DFT results

Task: estimate the DFT-r2SCAN result for orthorhombic V$_3$Fe$_5$ [Cmmm, No. 65].
Answer: unscreened Drude ħω_p 4.43 eV, minimum Drude plasma frequency over polarization directions 4.02 eV, energy of the lowest-lying plasmon 7.10 eV, fraction of incident sunlight absorbed by an opaque specimen 42 %, T$_{vis}$ of a 10 nm film 20 % and bandwidth of hyperbolic dispersion 0.00 eV

Q: What does r2SCAN+rVV10 give for tetragonal PH$_4$I [P4/nmm, No. 129]?
A: The theoretical direct gap E$_g$,dir with spin-orbit coupling included is 4.03 eV.

Task: estimate the DFT-r2SCAN result for Sr2ScAu4Ga3 [P-4m2].
Answer: unscreened Drude ħω_p 3.70 eV, minimum Drude plasma frequency over polarization directions 2.60 eV, energy of the lowest-lying plasmon 10.53 eV, plasmonic quality factor −ε$_1$/ε$_2$ at 633 nm 0.61, fraction of incident sunlight absorbed by an opaque specimen 36 % and T$_{vis}$ of a 10 nm film 29 %

Q: What does r2SCAN+rVV10 give for orthorhombic Ac$_4$CoBr$_5$ [Immm, No. 71]?
A: The number of electrons in occupied 3d states per Co atom is 7.8, the occupied Co 3d band centre relative to E$_F$ is -1.77 eV, the number of electrons in occupied 6d states per Ac atom is 1.9, the occupied Ac 6d band centre relative to E$_F$ is -2.59 eV, the number of electrons in occupied 5f states per Ac atom is 0.3 and the occupied Ac 5f band centre relative to E$_F$ is -3.25 eV.

Q: What does r2SCAN+U shifted to the HSE06 gap give for Pb2VO(PO4)2 [P21/c]?
A: The refractive index extrapolated to infinite wavelength is 1.88, the high-frequency dielectric constant is 3.54, the refractive index at 589 nm is 1.91, the long-wavelength birefringence is 0.109, the birefringence at 589 nm is 0.117 and the Abbe's number is 39.

Q: What does DFT-r2SCAN give for orthorhombic ScMg$_3$Pd$_2$ [Pmc2$_1$, No. 26]?
A: The atomic volume is 18.8 Å³/atom.

Task: estimate the r2SCAN+rVV10 result for Ta2Te2Se [C2/m].
Answer: total DOS at the Fermi energy calculated with SOC 0.41 per eV per atom

Task: estimate the r2SCAN+rVV10 result for monoclinic MnSn$_5$Se$_6$ [C2/m, No. 12].
Answer: elastic modulus c$_{44}$ 44.3 GPa, elastic modulus c$_{55}$ 45.6 GPa, elastic modulus c$_{66}$ 26.6 GPa, elastic modulus c$_{15}$ -19.9 GPa, elastic modulus c$_{25}$ 20.5 GPa and elastic modulus c$_{35}$ 0.6 GPa

Task: estimate the DFT-r2SCAN result for lacunar spinel GaV4Se8 [F-43m].
Answer: Ga-4s N(E$_F$) per eV per Ga atom 0.002, Ga-4p N(E$_F$) per eV per Ga atom 0.006, V-3d N(E$_F$) per eV per V atom 0.16 and Se-4p N(E$_F$) per eV per Se atom 0.014

Task: estimate the DFT-r2SCAN result for orthorhombic CuZnPtO$_4$ [Imma, No. 74].
Answer: modulus of elasticity in shear 52.1 GPa, Young's modulus (Y) 142 GPa, Poisson's coefficient ν 0.36, mass per unit volume 8.29 g/cm3, incompressibility K 168 GPa and A^U 0.55

Task: estimate the DFT-r2SCAN result for hexagonal Ti$_2$PdC [P6$_3$/mmc, No. 194].
Answer: Drude plasma frequency 3.81 eV, root mean square (RMS) electron velocity on the Fermi surface 2.88 ×10⁵ m/s, ρ·λ 10.8 ×10⁻¹⁶ Ω m², smallest principal plasma frequency 3.62 eV, ħω_p (max) 3.91 eV and figure of merit ρλ along the optimal transport axis 10.1 ×10⁻¹⁶ Ω m²

Task: estimate the DFT-r2SCAN result for monoclinic NbPdSi [P2$_1$/m, No. 11].
Answer: E$_{form}$ -0.68 eV per atom

Task: estimate the r2SCAN+SOC result for monoclinic Mg$_4$NCl$_5$ [C2/m, No. 12].
Answer: VB spin splitting 0.00 meV, valence-band spin-splitting constant 0.00 eV Å, energy separation of the spin-split conduction bands 0.00 meV and spin-splitting strength α in the conduction band 0.00 eV Å

Q: What does DFT-r2SCAN give for rhombohedral BaCaAu$_4$In$_2$ [R$\bar{3}$m, No. 166]?
A: The modulus of elasticity in shear is 19.6 GPa, the Young's modulus (Y) is 52.1 GPa, the Poisson's coefficient ν is 0.33, the mass per unit volume is 9.92 g/cm3, the incompressibility K is 42.8 GPa and the A^U is 1.2.

Q: What does r2SCAN+rVV10 give for monoclinic KPd$_2$Sb$_2$ [C2/m, No. 12]?
A: The bandwidth of hyperbolic dispersion is 0.00 eV and the absorptive part ε$_2$ of the interband dielectric function averaged from 800 to 2500 nm is 18.

Q: What does DFT-r2SCAN give for Pd6AgAu [C2/m]?
A: The main component V$_{zz}$ of the EFG tensor at Ag is 0.60 ×10²¹ V/m² and the Ag-site field-gradient asymmetry parameter is 0.63.